Simulation summary

## ZrCo₂Zn (space group P4/mmm, tetragonal), Hg_Zn, on 1 of 8 sublattice sites
DFT-r2SCAN results
lattice constant a: 4.045 Å
lattice constant c: 3.308 Å
mean distance from the doped site to its 12 nearest neighbours: 2.747 Å
change in volume per atom: 1.456 %